[PET-OMat-S (machine-learned potential)] PdGaSn (R3m) (remark: without LO-TO splitting): maximum zone-center phonon frequency (no LO-TO splitting) = 165 cm^-1
[PET-OMat-S+D3(BJ) (machine-learned potential)] KHCl2 (R-3m): c11 = 12.88 GPa, c12 = 11.56 GPa, c13 = 11.57 GPa, c33 = 25.51 GPa, c44 = -1.79 GPa